C3Mo2S3Ti4 [C2/c] by r²SCAN → mean Bader charge (Ti) 1.65 e, mean Bader charge (Mo) 1.21 e, mean Bader charge (C) -1.80 e, mean Bader charge (S) -1.20 e
SrZnIn [P63/mmc] by r²SCAN → mean Bader charge (Sr) 1.35 e, mean Bader charge (Zn) -0.56 e, mean Bader charge (In) -0.79 e
CsRbSeSnTe2 [C2/m] by r²SCAN+rVV10 → mean Bader charge (Cs) 0.80 e, mean Bader charge (Rb) 0.81 e, mean Bader charge (Sn) 0.94 e, mean Bader charge (Te) -0.78 e, mean Bader charge (Se) -1.00 e
Br4Cl3Fr8 [C2/m] by r²SCAN+rVV10 → mean Bader charge (Fr) 0.79 e, mean Bader charge (Br) -0.85 e, mean Bader charge (Cl) -0.88 e
Na2Ni3O5 [P-1] by r²SCAN+U → mean Bader charge (Na) 0.86 e, mean Bader charge (Ni) 1.36 e, mean Bader charge (O) -1.16 e
Ag2F8P [P-3m1] by r²SCAN → mean Bader charge (Ag) 1.10 e, mean Bader charge (P) 4.00 e, mean Bader charge (F) -0.78 e
FeO11P3Si [R-3c] by r²SCAN+U → mean Bader charge (Fe) 2.11 e, mean Bader charge (Si) 3.37 e, mean Bader charge (P) 3.90 e, mean Bader charge (O) -1.56 e
C2EuMgO6 [R-3] by r²SCAN → mean Bader charge (Eu) 1.69 e, mean Bader charge (Mg) 1.79 e, mean Bader charge (C) 2.37 e, mean Bader charge (O) -1.37 e
CaPt2Si [Pnma] by r²SCAN → mean Bader charge (Ca) 1.41 e, mean Bader charge (Pt) -1.08 e, mean Bader charge (Si) 0.75 e
Ga3Hf3Zr2 [P6_3/mcm] by r²SCAN → mean Bader charge (Hf) 1.07 e, mean Bader charge (Zr) 1.12 e, mean Bader charge (Ga) -1.82 e
AgAu4Ba2Ga3 [P-4m2] by r²SCAN → mean Bader charge (Ba) 1.35 e, mean Bader charge (Ag) -0.10 e, mean Bader charge (Au) -0.90 e, mean Bader charge (Ga) 0.33 e
AlRu3Sc4 [R-3m] by r²SCAN → mean Bader charge (Sc) 1.46 e, mean Bader charge (Ru) -1.76 e, mean Bader charge (Al) -0.58 e
AsBr6Cs2Na [Fm-3m] by r²SCAN+rVV10 → mean Bader charge (Cs) 0.86 e, mean Bader charge (Na) 0.87 e, mean Bader charge (As) 1.10 e, mean Bader charge (Br) -0.62 e
BeLa2O5Sr [Pna2_1] by r²SCAN → mean Bader charge (Sr) 1.56 e, mean Bader charge (La) 2.10 e, mean Bader charge (Be) 1.74 e, mean Bader charge (O) -1.50 e
Ca5In6 [Immm] by r²SCAN → mean Bader charge (Ca) 1.29 e, mean Bader charge (In) -1.07 e
B2Mo5P [I4/mcm] by r²SCAN → mean Bader charge (Mo) 0.62 e, mean Bader charge (B) -0.94 e, mean Bader charge (P) -1.25 e
B3Co7Er2 [P6/mmm] by r²SCAN → mean Bader charge (Er) 1.56 e, mean Bader charge (Co) -0.24 e, mean Bader charge (B) -0.48 e
Zr6Sb2As [Amm2] by r²SCAN → mean Bader charge (Zr) 0.95 e, mean Bader charge (Sb) -1.84 e, mean Bader charge (As) -2.02 e
KPb2MnBr8 [P2/m] by r²SCAN+U+rVV10 → mean Bader charge (K) 0.84 e, mean Bader charge (Pb) 1.24 e, mean Bader charge (Mn) 1.40 e, mean Bader charge (Br) -0.59 e
BHfNiRu2 [P4/mmm] by r²SCAN → mean Bader charge (Hf) 1.77 e, mean Bader charge (Ni) -0.23 e, mean Bader charge (Ru) -0.62 e, mean Bader charge (B) -0.30 e
brushite (CaHPO4·2H2O) by r²SCAN+rVV10 → mean Bader charge (Ca) 1.67 e, mean Bader charge (H) 0.64 e, mean Bader charge (P) 3.86 e, mean Bader charge (O) -1.45 e
C14H12MnNO3 [P-1] by r²SCAN+rVV10 → mean Bader charge (N) -1.25 e, mean Bader charge (H) 0.06 e, mean Bader charge (Mn) 1.03 e, mean Bader charge (C) 0.23 e, mean Bader charge (O) -1.23 e
At4Ba4Te [C2/m] by r²SCAN+rVV10 → mean Bader charge (Ba) 1.25 e, mean Bader charge (Te) -1.65 e, mean Bader charge (At) -0.84 e
Ge2InLa5 [I4/mcm] by r²SCAN → mean Bader charge (La) 1.15 e, mean Bader charge (In) -2.08 e, mean Bader charge (Ge) -1.83 e
HfTi2Ni9 [P4/mmm] by r²SCAN → mean Bader charge (Hf) 1.60 e, mean Bader charge (Ti) 1.47 e, mean Bader charge (Ni) -0.50 e
CaGe2In2 [P-3m1] by r²SCAN → mean Bader charge (Ca) 1.42 e, mean Bader charge (In) 0.38 e, mean Bader charge (Ge) -1.09 e
BaYPd2In4 [Amm2] by r²SCAN → mean Bader charge (Ba) 1.14 e, mean Bader charge (Y) 1.65 e, mean Bader charge (Pd) -1.11 e, mean Bader charge (In) -0.14 e
Ag2Al2TeS3 [C2] by r²SCAN → mean Bader charge (Ag) 0.39 e, mean Bader charge (Al) 2.28 e, mean Bader charge (Te) -1.12 e, mean Bader charge (S) -1.40 e
Ba2Pd4ScSn3 [P-4m2] by r²SCAN → mean Bader charge (Ba) 1.24 e, mean Bader charge (Sc) 1.48 e, mean Bader charge (Pd) -0.99 e, mean Bader charge (Sn) 0.00 e
Pd2Au3Sn2 [C2/m] by r²SCAN → mean Bader charge (Pd) -0.23 e, mean Bader charge (Au) -0.38 e, mean Bader charge (Sn) 0.79 e
Pt9VY2 [P4/mmm] by r²SCAN → mean Bader charge (Y) 1.80 e, mean Bader charge (V) 1.44 e, mean Bader charge (Pt) -0.56 e
BaRh2GaP [I4mm] by r²SCAN → mean Bader charge (Ba) 1.30 e, mean Bader charge (Rh) -0.44 e, mean Bader charge (Ga) 0.02 e, mean Bader charge (P) -0.45 e